formula	space group	case	method	conduction band minimum below the vacuum level [eV]	experiment
Cu4OS	P-43m	(110) surface, 9.6 Å film	LAK	5.00	-
Al₂AsP(112̄0) slab	P3m1	3.9 Å film	HSE06@PBE	3.42	-
ZnO	F-43m	(110) surface, 8.2 Å film	DFT (PBE)	4.74	ZnO (P63mc): electron affinity 4.3 eV (quoted as conduction band energy)
In₄CdAs₄S(112̄0) slab	R3m	8.7 Å film	hybrid DFT (HSE06)	3.98	-